Calculated properties

Q: What does r2SCAN give for Ag6ReF12 (space group R-3)?
A: The states at the Fermi level per eV per atom of its element (Ag 4d) is 0.55, the states at the Fermi level per eV per atom of its element (Re 5d) is 1.61 and the states at the Fermi level per eV per atom of its element (F 2p) is 0.18.

Q: What does r2SCAN give for MgPtIn2 (space group Cmcm)?
A: The plasma frequency is 5.89 eV, the rms Fermi velocity is 8.91 ×10⁵ m/s, the resistivity times mean free path is 13.4 ×10⁻¹⁶ Ω m², the lowest plasma frequency is 4.70 eV, the highest plasma frequency is 6.71 eV and the resistivity times mean free path along best axis is 10.8 ×10⁻¹⁶ Ω m².